Formula; Space group; System; Functional; Remark; Net spin on the atom (in its Voronoi cell) [electrons]
4H-SiC; P63mc; As on Si's site next to F on C's site, 4H polytype, charge +1, spin 1/2, on the hexagonal site of Si and the quasi-cubic site of C, about C1 symmetry, nucleus: Si with 4 C at 1.88 to 1.90 Å, 2.96 Å from the atom with the most spin; DD-PBE0 on HSE06 geometries; -; 0.026
ordered Hf₀.₅Zr₀.₅O₂; Pc; nearest-neighbor W_Hf–Al_Zr pair, polar orthorhombic phase, Hf and Zr in alternate (001) planes, charge 0, spin 1/2, about C1 symmetry, nucleus: Zr with 7 O at 2.03 to 2.31 Å, 3.45 Å from the atom with the most spin; DD-PBE0 on HSE06 geometries; -; 0.001
C-type yttrium(III) oxide; -; nearest-neighbor V_O–Ge_Y pair, charge 0, spin 1/2, on the Y site with 6 O at a mean 2.28 Å, about C1 symmetry, nucleus: Y with 5 O at 2.21 to 2.30 Å, 3.79 Å from the atom with the most spin; r2SCAN on HSE06 geometries; this charge is never the stable one; 0.153
diamond cubic silicon; -; Be_Si center, charge -1, spin 1/2, about Cs symmetry, nucleus: Si with 1 Be at 2.33 Å and 3 Si at 2.35 to 2.36 Å, with the most spin; PBEsol on HSE06 geometries; probably depends on the cell's size; 0.107
monoclinic hafnium dioxide; P2₁/c; nearest-neighbor Sr_Hf–Si_Hf pair, charge -1, spin 1/2, about C1 symmetry, nucleus: Sr with 7 O at 2.27 to 2.61 Å, part of the defect, 4.41 Å from the atom with the most spin; r2SCAN on HSE06 geometries; this charge is never the stable one; 0.005
monoclinic zirconium oxide; P2₁/c; nearest-neighbor Ta_Zr–Mg_Zr pair, charge -2, spin 1/2, about C1 symmetry, nucleus: Zr with 7 O at 2.07 to 2.26 Å, 3.47 Å from the atom with the most spin; PBEsol on HSE06 geometries; -; 0.034